Calculations on a surface Si atom (bonded to 4 Ni and Si, and to Si of the adsorbate; 0.1 Å above the adsorbate-free surface's top heavy atom) beside intact adsorbed SiH3Cl on clean NiSi(010) (Pnma setting, b the shortest axis) (surface coverage 0.89 nm⁻²) with r²SCAN+rVV10 (remark: the thin slab distorts; the surface is metastable, as it has a lower form; partly dissociated, with a bond stretched by over 18%; at best metastable, as a reacted form is lower) yield a shortest bond length Si-Ni of 2.27 Å, a longest bond length Si-Ni of 2.42 Å, a bond length Si-Si of 2.49 Å and a bond length Si-Si (to the adsorbate) of 2.34 Å.